Calculated properties

HSE06@PBE run on HfZrO4 (Pmmn), (010) surface, 7.1 Å film finished: conduction band minimum below the vacuum level = 1.60 eV
DFT-PBE run on CdI2-type GeI2 (P-3m1), sheet, 2 layers finished: conduction band minimum below the vacuum level = 3.74 eV
DFT-PBEsol run on HfSeTe, point defect As_Te in a sheet, 25% As-doped (remark: doubtful) finished: electronic density of states near the Fermi level (within about 0.4 eV) = 0.274 states/eV per atom
DFT (LDA) run on Al5PAs3Sb (Imm2), neutral As vacancy (site 2 of 3), 30-atom cell (remark: doubtful) finished: net spin magnetization integrated over the cell = 0.394 Bohr magnetons, largest atomic spin magnetic moment = 0.060 Bohr magnetons
DFT-PBEsol run on PdNiSi4 (R-3m), neutral point defect Ni_Si (next to 1 Ni, 3 Pd and 6 Si), 24-atom cell, μ_i = μ_i(pure element) finished: defect formation enthalpy ΔH_f = 0.02 eV
DFT (LDA) run on MoSeTe (R3m), 2D sheet, 3-layer slab (remark: doubtful) finished: ionisation energy = 5.69 eV
DFT-PBEsol run on BaCu3Ga4 (P4/mmm), neutral point defect V_Cu (5-fold site), 32-atom cell, μ_i = μ_i(pure element) (remark: doubtful: it includes the strain energy of another functional's geometry) finished: defect formation enthalpy ΔH_f = 0.21 eV
DFT-PBEsol run on CaPbF4 (P2_1/m) finished: average volume per atom = 14.1 A^3/atom
DFT (r2SCAN) run on Pb2SSe (Cm) (remark: doubtful) finished: electron band mass = 0.21 m0
DFT (r2SCAN) run on W2Mo5, (001)-oriented slab, ≈10-Å-thick layer, film plane {411} in the underlying cubic frame, outermost Mo exchanged for Ta finished: electron work function = 3.51 eV
MS2 run on Pd5AuAl9 (C2/m), closely spaced dopants finished: electronic density of states near the Fermi level (within about 0.4 eV) = 0.222 states/eV per atom
PW91 run on S-phase MgCuAl2, (001) slab, slab thickness = 10.7 Å finished: electronic density of states near the Fermi level (within about 0.2 eV) = 0.479 states/eV per atom
DFT-PBEsol run on ZrSiO4 (zirconium orthosilicate) (Imm2), neutral point defect V_Si, 36 atoms per supercell finished: average displacement of first-nearest-neighbor atoms away from the defect site = -0.267 angstrom, largest host-atom relaxation distance = 1.946 angstrom
DFT-PBEsol run on Al2NP (R3m), (11-20) surface, 3.4 Å film (remark: doubtful: it includes the strain energy of another functional's geometry) finished: specific surface energy = 0.64 J m⁻²
DFT (r2SCAN) run on PdNiGeSi (Pm), point defect Pb_Ge (next to 2 Ge, 2 Ni and 4 Pd), sublattice concentration 1/8 finished: electronic density of states near the Fermi level (within about 0.4 eV) = 0.291 states/eV per atom
hybrid DFT (HSE06) run on Hf2CoCuGe2 (R3m) finished: calculated minimum direct energy gap = 1.542 eV